Task: estimate the PBEsol result for fluorite-type PtSn2 in Fm-3m, #225.
Answer: E_f -0.40 eV per atom

Task: estimate the PBE result for InGaAl2N4 in P-42m.
Answer: atomic volume 12.2 Å³ per atom

Q: What does r2SCAN give for AuCu3-type YIn3 in Pm-3m?
A: The density of electronic states g(E) within roughly 0.2 eV on either side of the Fermi level is 0.453 states/eV per atom, the G_VRH is 28.11 GPa, the Hill Young's modulus EH is 73.00 GPa, the elastic stiffness coefficient c11 is 97.21 GPa, the elastic stiffness coefficient c12 is 41.92 GPa and the elastic stiffness coefficient c44 is 28.43 GPa.

Q: What does SevenNet-l3i5 (machine-learned potential) give for theta-Al2O3 in C2/m?
A: The E_f is -3.01 eV per atom.
Measurements on Al2O3 (α, R-3c) find a formation enthalpy of -1669.8 kJ/mol (298 K).

Task: estimate the PBE result for Cu6PAs in P4/mmm, #123.
Answer: atomic volume 12.6 Å³ per atom

Task: estimate the SevenNet-0 (machine-learned potential) result for Mo3CrN4 in P-6m2, #187 (+1.6% equibiaxial strain in (0001)).
Answer: ΔE vs. the undeformed cell 7.746 meV/atom and average of the two in-plane principal stresses (tension taken as positive) 7.176 GPa

Q: What does PBE give for Mg2Cd2Se3Te in Cm, #8?
A: The calculated Eg is 1.02 eV.

Q: What does rigid-ion Morse (force field) give for BaSr2Ti3O9 in Cmmm (+2% biaxial strain in the (001) plane, other dimensions held)?
A: The ΔE vs. the undeformed cell is 10.64 meV/atom and the average of the two in-plane principal stresses (tension taken as positive) is 6.548 GPa.

Q: What does MACE-MPA-0 (machine-learned potential) give for Mn6ZnSnC2 in P4/mmm, #123 (remark: without LO-TO splitting)?
A: The highest-frequency Γ mode without LO–TO splitting is 524 cm^-1.

Q: What does PBEsol give for MgZn5Se3Te3 in P3m1, #156?
A: The elastic stiffness coefficient c13 is 31.32 GPa, the elastic stiffness coefficient c33 is 104.6 GPa, the elastic stiffness coefficient c44 is 15.39 GPa, the Poisson's ratio from the Hill-averaged bulk and shear moduli is 0.324, the polycrystalline longitudinal sound velocity is 3.926 km/s and the aggregate shear-wave velocity VS is 2.004 km/s.

Q: What does PBE+D3(BJ) give for P2OTe2 in P4/nmm, #129?
A: The E_f is 0.03 eV per atom.

Task: estimate the PET-MAD-S 1.6 (machine-learned potential) result for niobium phosphide in I4_1md, #109 (+1.5% equibiaxial strain in (100)).
Answer: lowest ω_opt(Γ) (< 0 if imaginary) 169.6 cm^-1

Task: estimate the LDA result for wurtzite cadmium selenide.
Answer: calculated lowest direct band-gap energy E_dir 0.465 eV
In the lab, CdSe (P63mc) shows a band gap of 1.7 eV (hexagonal).

Q: What does PBEsol give for SnSiO4 in P2, #3 (external pressure of 3 GPa)?
A: The average electron effective mass is 0.36 mₑ.

Q: What does PBE give for ScY in R-3m, #166?
A: The density of electronic states g(E) within roughly 0.2 eV on either side of the Fermi level is 1.719 states/eV per atom and the Fermi velocity averaged over the Fermi surface is 2.615 10⁵ m/s.

Q: What does PBEsol give for GaAlN2 in P3m1, #156?
A: The calculated Eg is 2.84 eV.

Task: estimate the PET-OMat-S (machine-learned potential) result for ZnPtP2 in R3m, #160.
Answer: bulk modulus 88 GPa

Task: estimate the HSE06@PBE result for Mo2SSe3 in P3m1, #156.
Answer: calculated Eg 1.11 eV

Q: What does vdW-DF give for magnesium iodide in R-3m, #166 (-1.6% equibiaxial strain in (0001)) (remark: without LO-TO splitting)?
A: The highest-frequency Γ mode without LO–TO splitting is 280 cm^-1.

Q: What does PBEsol give for InAlN2 in P3m1, #156 (constrained to the GaAlN2 lattice)?
A: The calculated Eg is 0.67 eV.
When Al0.5In0.5N (alloy, wurtzite, P63mc) is measured, the optical gap is 2.56 eV (film, sputtered on sapphire, degenerate n-type 10^20-10^21 cm-3, Burstein-Moss shifted).

Q: What does PBEsol0 give for YScGaN3 in P3m1, #156?
A: The calculated lowest direct band-gap energy E_dir is 3.646 eV.

Q: What does HSE06 give for titanium dioxide in P4_2/mnm, #136 (constrained to the GeO2 lattice)?
A: The calculated lowest direct band-gap energy E_dir is 3.476 eV.
Experimentally, unstrained TiO2 (rutile, P42/mnm) has a smallest direct gap of 3.2 eV.

Task: estimate the HSE06 result for Al4PSb3 in Amm2, #38 (constrained to the Ga4PSb3 lattice).
Answer: calculated Eg 0.99 eV

Task: estimate the PBE result for PdMn2 in P-3m1, #164 (remark: not the ground state).
Answer: polycrystalline longitudinal sound velocity 4.504 km/s, aggregate shear-wave velocity VS 2.558 km/s and Debye characteristic temperature from elastic data 345.3 K